{"compound": "Ca2Pt3AuSi4", "space_group": "P-4m2", "method": "DFT-r2SCAN", "ε″ (interband, 0.5 eV)": 65, "ε″ (interband, 0.75 eV)": 54, "ε″ (interband, 1 eV)": 42, "ε″ (interband, 1.25 eV)": 25, "ε″ (interband, 1.5 eV)": 20, "ε″ (interband, 2 eV)": 11}
{"compound": "Ba2Pd2As", "space_group": "C2/m", "method": "r2SCAN+rVV10", "ε″ (interband, 0.5 eV)": 27, "ε″ (interband, 0.75 eV)": 16, "ε″ (interband, 1 eV)": 16, "ε″ (interband, 1.25 eV)": 12, "ε″ (interband, 1.5 eV)": 11, "ε″ (interband, 2 eV)": 9.8}
{"compound": "YZnGe", "space_group": "P63/mmc, #194", "method": "DFT-r2SCAN", "ε″ (interband, 0.5 eV)": 0.46, "ε″ (interband, 0.75 eV)": 4.1, "ε″ (interband, 1 eV)": 25, "ε″ (interband, 1.25 eV)": 28, "ε″ (interband, 1.5 eV)": 23, "ε″ (interband, 2 eV)": 24}
{"compound": "Hf2CuB2", "space_group": "Cmmm, #65", "method": "DFT-r2SCAN", "ε″ (interband, 3 eV)": 11, "ε″ (interband, 5 eV)": 10}
{"compound": "Pd2Bi", "space_group": "Cmc21", "method": "DFT-r2SCAN", "ε″ (interband, 0.5 eV)": 112, "ε″ (interband, 0.75 eV)": 73, "ε″ (interband, 1 eV)": 50, "ε″ (interband, 1.25 eV)": 36, "ε″ (interband, 1.5 eV)": 27, "ε″ (interband, 2 eV)": 19}
{"compound": "Ba2Au6InGe", "space_group": "C2/m", "method": "DFT-r2SCAN", "ε″ (interband, 3 eV)": 6.0, "ε″ (interband, 5 eV)": 4.7}
{"compound": "BiPtTe", "space_group": "Pmn21, #31", "method": "r2SCAN+rVV10", "ε″ (interband, 3 eV)": 15, "ε″ (interband, 5 eV)": 8.3}
{"compound": "AgGa4", "space_group": "Imma", "method": "DFT-r2SCAN", "ε″ (interband, 3 eV)": 9.8, "ε″ (interband, 5 eV)": 2.6}
{"compound": "Ta6RuGa", "space_group": "Pm-3, #200", "method": "DFT-r2SCAN", "ε″ (interband, 0.5 eV)": 81, "ε″ (interband, 0.75 eV)": 59, "ε″ (interband, 1 eV)": 47, "ε″ (interband, 1.25 eV)": 47, "ε″ (interband, 1.5 eV)": 50, "ε″ (interband, 2 eV)": 39}
{"compound": "Sr2AuAs", "space_group": "Amm2, #38", "method": "r2SCAN+rVV10", "ε″ (interband, 0.5 eV)": 11, "ε″ (interband, 0.75 eV)": 8.2, "ε″ (interband, 1 eV)": 5.0, "ε″ (interband, 1.25 eV)": 5.5, "ε″ (interband, 1.5 eV)": 5.7, "ε″ (interband, 2 eV)": 9.6}
{"compound": "TiCu2Zn", "space_group": "F-43m", "method": "DFT-r2SCAN", "ε″ (interband, 3 eV)": 12, "ε″ (interband, 5 eV)": 8.7}
{"compound": "SrAgSi", "space_group": "P-6m2, #187", "method": "DFT-r2SCAN", "ε″ (interband, 3 eV)": 2.9, "ε″ (interband, 5 eV)": 5.4}
{"compound": "Y2Pt8Sb", "space_group": "Amm2", "method": "DFT-r2SCAN", "ε″ (interband, 0.5 eV)": 87, "ε″ (interband, 0.75 eV)": 57, "ε″ (interband, 1 eV)": 55, "ε″ (interband, 1.25 eV)": 40, "ε″ (interband, 1.5 eV)": 31, "ε″ (interband, 2 eV)": 21}
{"compound": "Pd3PtAg4", "space_group": "Immm, #71", "method": "DFT-r2SCAN", "ε″ (interband, 0.5 eV)": 34, "ε″ (interband, 0.75 eV)": 24, "ε″ (interband, 1 eV)": 22, "ε″ (interband, 1.25 eV)": 20, "ε″ (interband, 1.5 eV)": 18, "ε″ (interband, 2 eV)": 14}
{"compound": "LaNi5Si3", "space_group": "Cmcm, #63", "method": "DFT-r2SCAN", "ε″ (interband, 3 eV)": 9.8, "ε″ (interband, 5 eV)": 8.3}
{"compound": "ScIrPtSn", "space_group": "F-43m, #216", "method": "DFT-r2SCAN", "ε″ (interband, 0.5 eV)": 77, "ε″ (interband, 0.75 eV)": 41, "ε″ (interband, 1 eV)": 35, "ε″ (interband, 1.25 eV)": 17, "ε″ (interband, 1.5 eV)": 11, "ε″ (interband, 2 eV)": 11}
{"compound": "Sr2Au3Sn4Bi", "space_group": "P-4m2, #115", "method": "DFT-r2SCAN", "ε″ (interband, 0.5 eV)": 78, "ε″ (interband, 0.75 eV)": 50, "ε″ (interband, 1 eV)": 29, "ε″ (interband, 1.25 eV)": 23, "ε″ (interband, 1.5 eV)": 24, "ε″ (interband, 2 eV)": 22}
{"compound": "BaSrAgAu", "space_group": "Amm2, #38", "method": "DFT-r2SCAN", "ε″ (interband, 3 eV)": 4.7, "ε″ (interband, 5 eV)": 4.3}
{"compound": "PtCu5Au4", "space_group": "P4/mmm", "method": "DFT-r2SCAN", "ε″ (interband, 0.5 eV)": 84, "ε″ (interband, 0.75 eV)": 40, "ε″ (interband, 1 eV)": 19, "ε″ (interband, 1.25 eV)": 11, "ε″ (interband, 1.5 eV)": 10, "ε″ (interband, 2 eV)": 12}
{"compound": "Ti2Co2Ga", "space_group": "Immm", "method": "DFT-r2SCAN", "ε″ (interband, 3 eV)": 20, "ε″ (interband, 5 eV)": 9.0}
{"compound": "ThMgSn", "space_group": "I4/mmm", "method": "DFT-r2SCAN", "ε″ (interband, 0.5 eV)": 20, "ε″ (interband, 0.75 eV)": 25, "ε″ (interband, 1 eV)": 21, "ε″ (interband, 1.25 eV)": 22, "ε″ (interband, 1.5 eV)": 22, "ε″ (interband, 2 eV)": 22}
{"compound": "LaIrPtP2", "space_group": "P4/nmm, #129", "method": "DFT-r2SCAN", "ε″ (interband, 0.5 eV)": 48, "ε″ (interband, 0.75 eV)": 31, "ε″ (interband, 1 eV)": 20, "ε″ (interband, 1.25 eV)": 14, "ε″ (interband, 1.5 eV)": 13, "ε″ (interband, 2 eV)": 11}
{"compound": "Ag3Mn4ZrO12", "space_group": "Im-3, #204", "method": "r2SCAN+U", "ε″ (interband, 0.5 eV)": 16, "ε″ (interband, 0.75 eV)": 17, "ε″ (interband, 1 eV)": 6.6, "ε″ (interband, 1.25 eV)": 2.8, "ε″ (interband, 1.5 eV)": 2.3, "ε″ (interband, 2 eV)": 6.2}
{"compound": "Pd7ZnBi2As2", "space_group": "C2/m", "method": "DFT-r2SCAN", "ε″ (interband, 0.5 eV)": 78, "ε″ (interband, 0.75 eV)": 51, "ε″ (interband, 1 eV)": 50, "ε″ (interband, 1.25 eV)": 51, "ε″ (interband, 1.5 eV)": 38, "ε″ (interband, 2 eV)": 20}